First-principles data

With r2SCAN, we obtain for an amorphous Zn<sub>0.6</sub>Sc<sub>0.4</sub>O<sub>1.2</sub>/GaN gate stack (remark: a learned potential made the glass) a gate insulator density ρ<sub>ins</sub> of 4.674 g/cm³ and a relative permittivity of the insulating film at optical frequencies of 4.078.
With r2SCAN, we obtain for an amorphous La<sub>0.9</sub>Hf<sub>0.1</sub>O<sub>1.13</sub>N<sub>0.28</sub>/4H-SiC gate stack (remark: a learned potential made the glass) a gate insulator density ρ<sub>ins</sub> of 6.199 g/cm³ and a relative permittivity of the insulating film at optical frequencies of 4.654.
With r2SCAN, we obtain for an amorphous AlLuO<sub>3</sub>/Si gate stack (remark: a learned potential made the glass; this method failed its lab check) a gate insulator density ρ<sub>ins</sub> of 6.543 g/cm³ and a relative permittivity of the insulating film at optical frequencies of 3.216.
With r2SCAN, we obtain for amorphous Hf0.6La0.4O1.8 on Si (remark: a learned potential made the glass; this method failed its lab check) a gate insulator density ρ<sub>ins</sub> of 7.774 g/cm³ and a relative permittivity of the insulating film at optical frequencies of 4.109.
With r2SCAN, we obtain for amorphous Mg0.5Zn0.5O0.73N0.18 on 4H-SiC (remark: a learned potential made the glass) a gate insulator density ρ<sub>ins</sub> of 4.023 g/cm³ and a relative permittivity of the insulating film at optical frequencies of 3.983.
With r2SCAN, we obtain for an amorphous Hf<sub>0.7</sub>Ta<sub>0.3</sub>O<sub>1.84</sub>N<sub>0.2</sub>/GaN gate stack (remark: a learned potential made the glass) a gate insulator density ρ<sub>ins</sub> of 8.563 g/cm³ and a relative permittivity of the insulating film at optical frequencies of 4.348.
Calculations on an amorphous La<sub>0.7</sub>Si<sub>0.3</sub>ON<sub>0.43</sub>/GaN gate stack with r2SCAN (remark: a learned potential made the glass) yield a gate insulator density ρ<sub>ins</sub> of 5.388 g/cm³ and a relative permittivity of the insulating film at optical frequencies of 4.391.
Calculations on an amorphous Ga<sub>0.9</sub>Ca<sub>0.1</sub>O<sub>1.45</sub>/GaN gate stack with r2SCAN (remark: a learned potential made the glass) yield a gate insulator density ρ<sub>ins</sub> of 4.794 g/cm³ and a relative permittivity of the insulating film at optical frequencies of 3.348.
Calculations on an amorphous Sm<sub>0.7</sub>Sr<sub>0.3</sub>O<sub>1.35</sub>/4H-SiC gate stack with r2SCAN (remark: a learned potential made the glass) yield a gate insulator density ρ<sub>ins</sub> of 6.041 g/cm³ and a relative permittivity of the insulating film at optical frequencies of 3.680.
Calculations on an amorphous Ge<sub>0.8</sub>Sc<sub>0.2</sub>O<sub>1.9</sub>/4H-SiC gate stack with r2SCAN (remark: a learned potential made the glass) yield a gate insulator density ρ<sub>ins</sub> of 3.563 g/cm³ and a relative permittivity of the insulating film at optical frequencies of 2.788.
Calculations on an amorphous Y<sub>0.6</sub>Zr<sub>0.4</sub>O<sub>1.7</sub>/InGaP<sub>2</sub> gate stack with r2SCAN (remark: a learned potential made the glass; this method failed its lab check) yield a gate insulator density ρ<sub>ins</sub> of 5.171 g/cm³ and a relative permittivity of the insulating film at optical frequencies of 4.077.
Calculations on amorphous P0.8La0.2O2.3 on monolayer MoS2 with r2SCAN (remark: a learned potential made the glass; this method failed its lab check) yield a gate insulator density ρ<sub>ins</sub> of 2.716 g/cm³ and a relative permittivity of the insulating film at optical frequencies of 2.275.
Calculations on amorphous Be0.9Ti0.1O1.1 on Ge with r2SCAN (remark: a learned potential made the glass; this method failed its lab check) yield a gate insulator density ρ<sub>ins</sub> of 2.535 g/cm³ and a relative permittivity of the insulating film at optical frequencies of 2.956.
Calculations on an amorphous Ge<sub>0.7</sub>Sm<sub>0.3</sub>O<sub>1.85</sub>/GaN gate stack with r2SCAN (remark: a learned potential made the glass) yield a gate insulator density ρ<sub>ins</sub> of 4.871 g/cm³ and a relative permittivity of the insulating film at optical frequencies of 3.056.
With r2SCAN, we obtain for an amorphous Hf<sub>0.7</sub>Sm<sub>0.3</sub>O<sub>1.85</sub>/4H-SiC gate stack (remark: a learned potential made the glass) a gate insulator density ρ<sub>ins</sub> of 8.267 g/cm³ and a relative permittivity of the insulating film at optical frequencies of 3.978.
Calculations on amorphous Si0.7Ta0.3O2.15 on InP with r2SCAN (remark: a learned potential made the glass; this method failed its lab check) yield a gate insulator density ρ<sub>ins</sub> of 3.648 g/cm³ and a relative permittivity of the insulating film at optical frequencies of 2.543.
With r2SCAN, we obtain for an amorphous Ta<sub>0.9</sub>Be<sub>0.1</sub>O<sub>1.43</sub>N<sub>0.61</sub>/4H-SiC gate stack (remark: a learned potential made the glass) a gate insulator density ρ<sub>ins</sub> of 7.499 g/cm³ and a relative permittivity of the insulating film at optical frequencies of 4.977.
Calculations on an amorphous SiTiO<sub>4</sub>/GaN gate stack with r2SCAN (remark: a learned potential made the glass) yield a gate insulator density ρ<sub>ins</sub> of 2.429 g/cm³ and a relative permittivity of the insulating film at optical frequencies of 2.849.
With r2SCAN, we obtain for an amorphous P<sub>2</sub>O<sub>5</sub>/1L-WSe<sub>2</sub> gate stack (remark: a learned potential made the glass; this method failed its lab check) a gate insulator density ρ<sub>ins</sub> of 1.923 g/cm³ and a relative permittivity of the insulating film at optical frequencies of 1.993.
With r2SCAN, we obtain for amorphous Si0.9Al0.1O1.42N0.35 on GaN (remark: a learned potential made the glass) a gate insulator density ρ<sub>ins</sub> of 2.387 g/cm³ and a relative permittivity of the insulating film at optical frequencies of 2.466.
Calculations on an amorphous Mg<sub>0.9</sub>Y<sub>0.1</sub>O<sub>1.05</sub>/GaN gate stack with r2SCAN (remark: a learned potential made the glass) yield a gate insulator density ρ<sub>ins</sub> of 3.203 g/cm³ and a relative permittivity of the insulating film at optical frequencies of 3.020.
With r2SCAN, we obtain for an amorphous La<sub>0.6</sub>Hf<sub>0.4</sub>O<sub>1.7</sub>/Si<sub>3</sub>Ge gate stack (remark: a learned potential made the glass; this method failed its lab check) a gate insulator density ρ<sub>ins</sub> of 7.207 g/cm³ and a relative permittivity of the insulating film at optical frequencies of 4.134.
Calculations on amorphous Al0.6Zr0.4O1.7 on InAlAs2 with r2SCAN (remark: a learned potential made the glass; this method failed its lab check) yield a gate insulator density ρ<sub>ins</sub> of 4.009 g/cm³ and a relative permittivity of the insulating film at optical frequencies of 3.429.
With r2SCAN, we obtain for amorphous Y2O3 on monolayer MoSe2 (remark: a learned potential made the glass; this method failed its lab check) a gate insulator density ρ<sub>ins</sub> of 4.997 g/cm³ and a relative permittivity of the insulating film at optical frequencies of 3.810.
With r2SCAN, we obtain for an amorphous Pr<sub>0.8</sub>B<sub>0.2</sub>O<sub>1.5</sub>/1L-WS<sub>2</sub> gate stack (remark: a learned potential made the glass; this method failed its lab check) a gate insulator density ρ<sub>ins</sub> of 5.920 g/cm³ and a relative permittivity of the insulating film at optical frequencies of 3.899.
With r2SCAN, we obtain for amorphous Ga0.9La0.1O1.29N0.14 on 4H-SiC (remark: a learned potential made the glass) a gate insulator density ρ<sub>ins</sub> of 5.159 g/cm³ and a relative permittivity of the insulating film at optical frequencies of 3.618.
With r2SCAN, we obtain for an amorphous Ho<sub>0.9</sub>Ga<sub>0.1</sub>O<sub>1.5</sub>/3C-SiC gate stack (remark: a learned potential made the glass; this method failed its lab check) a gate insulator density ρ<sub>ins</sub> of 8.226 g/cm³ and a relative permittivity of the insulating film at optical frequencies of 3.767.
Calculations on an amorphous Si<sub>0.9</sub>B<sub>0.1</sub>O<sub>1.95</sub>/InAs gate stack with r2SCAN (remark: a learned potential made the glass; this method failed its lab check) yield a gate insulator density ρ<sub>ins</sub> of 2.232 g/cm³ and a relative permittivity of the insulating film at optical frequencies of 2.149.
Calculations on an amorphous La<sub>0.7</sub>Si<sub>0.3</sub>O<sub>1.2</sub>N<sub>0.3</sub>/GaN gate stack with r2SCAN (remark: a learned potential made the glass) yield a gate insulator density ρ<sub>ins</sub> of 5.351 g/cm³ and a relative permittivity of the insulating film at optical frequencies of 4.065.
Calculations on an amorphous B<sub>2</sub>O<sub>3</sub>/GaSb gate stack with r2SCAN (remark: a learned potential made the glass; this method failed its lab check) yield a gate insulator density ρ<sub>ins</sub> of 1.553 g/cm³ and a relative permittivity of the insulating film at optical frequencies of 1.930.
With r2SCAN, we obtain for an amorphous Lu<sub>2</sub>O<sub>3</sub>/4H-SiC gate stack (remark: a learned potential made the glass) a gate insulator density ρ<sub>ins</sub> of 9.266 g/cm³ and a relative permittivity of the insulating film at optical frequencies of 3.665.
Calculations on amorphous Zn0.6Y0.4O1.2 on AlGaAs2 with r2SCAN (remark: a learned potential made the glass; this method failed its lab check) yield a gate insulator density ρ<sub>ins</sub> of 5.219 g/cm³ and a relative permittivity of the insulating film at optical frequencies of 3.886.